DFT results

With ωB97M-V/SMD//B3LYP-D4, we obtain for HF-assisted hydrolysis of the Si–N bond in the silicon nitride cluster model SiF₃-NHSiH₃ in aqueous solution (3 further explicit waters, etchant at 1 mol/L, associative path) (remark: this method missed its lab check; in ωB97M-V/SMD it lies below a neighboring minimum, so is no barrier from that side; the vibrations don't confirm a saddle) an activation free energy from the separated reactants to the first transition state (Si–O bond formation) at 25 °C of 29.5 kJ mol⁻¹.

Calculations on the reaction Ru(EtCp)2 → C14H17Ru* + H* (by C-H scission, on the surface's metal atoms; Ru(EtCp)2 = bis(ethylcyclopentadienyl)ruthenium) at a full inhibitor layer of hexamethyldisilazane (bound by SiMe3(NHSiMe3) → Si2C6H18N* + ½ H2; 1.7 per nm²) on clean (100)-oriented TiN surface (1.78 nm² cell) with r2SCAN+rVV10 (remark: its electronic state is in doubt) yield a reacting C···H separation at the transition state of 1.66 Å, a reacting H···Ti separation at the transition state of 1.80 Å and a reacting C···Ti separation at the transition state of 2.24 Å.

With r2SCAN, we obtain for interstitial magnesium diffusion in alpha-gallium nitride (path: the lowest for long-range travel, charge +2) (remark: a rival form or path lies close; not checked against measurements) an activation energy for migration under hydrostatic strain, volume change -1.5% of 2.143 eV, an activation energy for migration under hydrostatic strain, volume change +1.5% of 1.950 eV, a diffusion barrier at -2% equibiaxial strain in the (001) plane of 2.409 eV, a diffusion barrier at +2% equibiaxial strain in the (001) plane of 1.711 eV, an activation energy for migration with uniaxial stress along [100] giving -1% strain of 2.104 eV and an activation energy for migration with uniaxial stress along [100] giving +1% strain of 1.987 eV.

Calculations on the elementary step CH₃C(CH)CHC(C)CH₂* + O* → CH₃C(C)CHC(C)CH₂* + OH* on Ru(101̄5) with r2SCAN+rVV10//rev-vdW-DF2 (remark: not checked against measurements) yield a ΔEr (each adsorbed species calculated separately) of -0.64 eV.

Calculations on one H2 molecule in Si₃₂C₁₆O₄₈H₃₂ model of organosilicate glass (SiCOH) in which one bridge in four is CH₂ (at one cell's lowest site, centred 2.77 Å from the nearest atom of the undisturbed glass, closest contact H to H 2.72 Å) with PBE0-D3(BJ) on r2SCAN+rVV10 geometries (remark: not checked against measurements; the glass is a bond-switching model) yield a solution energy E_sol (gas-phase reference, negative = bound) of -0.15 eV.

Calculations on the gas-phase reaction e + FeF → Fe⁺ + F + 2e with ωB97M-V//ωB97X-D3(BJ) (remark: not checked against measurements; a ground state's spin is unsure) yield an Eth (thermochemical, 0 K) of 12.56 eV.

With LAK on r2SCAN geometries, we obtain for a Ga atom (bonded to 5 O at 1.80 to 2.19 Å) in a-InGaZnO₄ obtained at a quenching rate of 3 K ps⁻¹ (defect-free, quenched sample 7) (remark: such values missed their lab check; a learned potential made the glass) a ⁷¹Ga NMR quadrupolar coupling parameter C_Q of 20.1 MHz.

Calculations on AcOOH-mediated oxidation of the silicon model compound Si(SiH₃)₂(OH)–SiH₃ at its Si–Si bond in water (3 further explicit waters, etchant at 1 mol/L, multistep oxidation) with LC-ωPBE-D3(BJ)/SMD//B3LYP-D4 (remark: this method missed its lab check; the change with temperature is unreliable) yield a decadic logarithm of the Eyring–Polanyi rate per bond in s⁻¹ at 80 °C with etchant at 1 mol dm⁻³ of -4.3.

Calculations on the reaction O-H* + Ru(cymene)(chd) → O-Ru(cymene)(chd·H)* (Ru(cymene)(chd) = (1,3-cyclohexadiene)(p-cymene)ruthenium) on SiOCH, modeled as methylated amorphous SiO₂ with 2.8 Si-CH₃ and 1.4 OH per nm² (1.45 nm² cell, gas at 10 Pa) with transition-state theory on r2SCAN+rVV10 (remark: this method missed its lab check on sticking probabilities; a lower path may exist; one patch of a glass that a learned potential made; the slab may have a lower form) yield an Arrhenius activation energy of the reaction from the adsorbed state at 250 °C of 0.92 eV, a log10 of the first-order pre-exponential factor for reaction of the adsorbed species in s⁻¹ at 250 °C of 12.0, a log10 k_fwd (k_fwd in s⁻¹, adsorbed reactant) at 250 °C of 3.1, a log10 of the backward rate constant (s⁻¹) at 250 °C of 6.8 and a log10 of forward reaction events per site per second at 250 °C, disregarding the reverse reaction of -4.1.

Calculations on the gas-phase dissociative ionization e⁻ + Si(iBu)Cl3 → SiCl3 + iBu⁺ (rearranged) + 2 e⁻ with PBE0-D3(BJ)//ωB97X-D3(BJ) (remark: not checked against measurements) yield an Eth (thermochemical, 0 K) of 10.16 eV.

Calculations on the Fᵢ–Cᵢ pair in silicon-I (charge 0, spin 1/2, about Cs symmetry, nucleus: Si with 1 C at 1.87 Å and 3 Si at 2.32 to 2.47 Å, 1.87 Å from the atom with the most spin) with HSE06 (remark: sensitive to the k-mesh) yield a Voronoi spin population of the atom of 0.010 electrons, a s-projected spin magnetization within the atom's PAW sphere of -0.004 electrons, an integrated p spin density inside the atomic PAW sphere of -0.010 electrons and an integrated d spin density inside the atomic PAW sphere of 0.011 electrons.

Calculations on SiH₂Cl₂* → SiHCl₂* + H* on Cu(111) with rev-vdW-DF2 (remark: this method missed its lab check) yield an ETS − EIS, with the adsorbed reactant as initial state of 0.03 eV and an apparent activation barrier, referenced to the gas-phase reactant of -0.41 eV.